Simulation summary

compound; space group; functional; energy of formation [eV per atom]
YRh₂Zn₃; P6/mmm; r2SCAN meta-GGA; -0.59
Pd₃AgAu₂; Cmmm; r2SCAN meta-GGA; -0.09